DFT results

1. Cl8SbTa (No. 65), 1.5 GPa: HSE06@PBE theoretical minimum vertical band gap 2.135 eV
2. tin oxide SnO2 (No. 136), using the TiO2 cell parameters: HSE theoretical minimum vertical band gap 5.264 eV [lab value: unstrained SnO2 (rutile, P42/mnm): band gap 3.5 eV]
3. barium zirconium hafnium oxide Ba2ZrHfO6 (No. 225): HSE theoretical minimum vertical band gap 4.897 eV
4. GeHfO8Si2 (No. 6), +3% biaxial strain in (010), no Poisson relaxation: GGA-PBEsol theoretical minimum vertical band gap 1.795 eV
5. Cd4S3Te (No. 215): HSE theoretical minimum vertical band gap 1.440 eV
6. InGaAlN3 (P3m1): HSE06@PBE theoretical minimum vertical band gap 1.870 eV
7. SnMoS4 (P-6m2), at 0.5 GPa: HSE06@PBE theoretical minimum vertical band gap 1.626 eV
8. GeIn2O7Si (No. 8), -1% axial strain in the [100] direction: HSE06@PBE theoretical minimum vertical band gap 4.315 eV